Calculated properties

compound  space group  system  functional  remark  substitution energy E$_{sub}$ [eV]
K2TeSe3  P21/c  Sb substituting for Se (site 3 of 3), 1 in 12  MACE-MPA-0 (machine-learned potential)  -  0.34
ordered Mg$_{0.25}$Hg$_{0.75}$S  P-43m, cubic  point defect Au$_\text{Mg}$, 1 in 4  PET-OMAD-S (machine-learned potential)  -  3.45
MoP$_4$TaW$_2$  P-6m2, hexagonal  point defect S$_\text{P}$ (next to 3 Ta and 3 W), 1 in 16  SevenNet-l3i5 (machine-learned potential)  -  0.64
Al$_3$Ir  P4$_2$/mnm, tetragonal  point defect Pt$_\text{Ir}$, 1 in 8  SevenNet-l3i5+D3(BJ) (machine-learned potential)  -  -0.04
CuSbTe  Pnma, orthorhombic  point defect Zn$_\text{Cu}$, 1 in 8  r2SCAN+rVV10  doubtful: it includes the strain energy of another functional's geometry  0.06
FeCu2Al4  I4/mmm  Si substituting for Al, 1 in 20  rev-vdW-DF2  doubtful: it includes the strain energy of another functional's geometry  0.22
SSe$_5$Zn$_6$  Pmm2, orthorhombic  point defect Fe$_\text{Zn}$ (site 3 of 4), 1 in 24  DFT (r2SCAN)  -  1.23
CGe$_8$Sn$_5$  Cm, monoclinic  point defect In$_\text{Sn}$ (site 5 of 5), 1 in 15  DFT-PBEsol  -  0.26
Hf2NiCu3Al2  P3m1  Zr substituting for Hf (14-fold site), 1 in 8  hybrid DFT (HSE06)  -  -0.12
LiCd2AlSe4  I-4  Pb substituting for Al, 1 in 5  r2SCAN+rVV10  -  2.47
Ag$_2$HgLa$_4$Sn  Pmmm, orthorhombic  point defect As$_\text{Sn}$, 1 in 4  DFT (r2SCAN)  -  -1.07
CrFeNi$_{14}$  P4/mmm, tetragonal  point defect Au$_\text{Ni}$ (site 1 of 5), 1 in 28  PET-OMat-S (machine-learned potential)  -  0.44
CsCl-type cesium auride  -  point defect Zn$_\text{Au}$, 1 in 16  rev-vdW-DF2  doubtful: it includes the strain energy of another functional's geometry  1.00
Mn2ZnC  #166  P on the C site, 1 in 7  DFT-PBEsol  -  0.81
rock-salt ScS  Fm-3m  Bi substituting for Sc, 1 in 27  r2SCAN+D3(BJ)-ATM  doubtful  5.37
Al$_2$Ti  Cmmm, orthorhombic  point defect Sn$_\text{Al}$ (site 1 of 3), 1 in 24  hybrid DFT (HSE06)  doubtful: it includes the strain energy of another functional's geometry  0.90
AlCa$_3$Na$_3$P$_4$  P6$_3$mc, hexagonal  point defect Se$_\text{P}$ (4-fold site), 1 in 16  DFT (r2SCAN)  -  -0.19
Cs5KBi2  No. 187  rubidium replacing potassium, 1 out of 4  hybrid DFT (HSE06)  -  0.04
T′-La2CuO4  I4/mmm  Se substituting for Cu, 1 in 5  vdW-DF-C09  doubtful: it includes the strain energy of another functional's geometry  0.51
Mo$_6$Ta  R-3, rhombohedral  point defect Zr$_\text{Ta}$, 1 in 5  SevenNet-l3i5 (machine-learned potential)  -  0.50
monoclinic Cu$_2$S$_3$Si  -  point defect B$_\text{Si}$, 1 in 6  DFT (r2SCAN)  -  0.86
BeHgS$_2$  P-4m2, tetragonal  point defect Ga$_\text{Be}$, 1 in 8  hybrid DFT (HSE06)  doubtful: it includes the strain energy of another functional's geometry  1.92
Cs$_4$O$_4$Pt  I4/m, tetragonal  point defect F$_\text{O}$, 1 in 16  SevenNet-0 (machine-learned potential)  -  -1.94
hexagonal ZrO  P-62m  P substituting for O, 1 in 18  BEEF-vdW  doubtful: it includes the strain energy of another functional's geometry  4.93